Computed values

Crystal; Space group; System; Functional; Remark; Result
rhombohedral SnSiO₄; R3̄m; -; GGA-PBE; -; directional harmonic mean hole mass ⟨1/mh*⟩⁻¹ 2.417 m0
Li2CuBr3; P-3m1; -; GGA-PBEsol; doubtful; directional harmonic mean hole mass ⟨1/mh*⟩⁻¹ 1.527 m0
rhombohedral Na₂TaNbO₆; R3; -; r²SCAN; doubtful; directional harmonic mean hole mass ⟨1/mh*⟩⁻¹ 2.592 m0
orthorhombic SrSi₆N₈; Imm2; uniaxially strained by -4.5% along [001], zero transverse strain; r²SCAN; doubtful; "directional harmonic mean hole mass ⟨1/mh*⟩⁻¹ 1.785 m0; strain energy 30.29 meV/atom"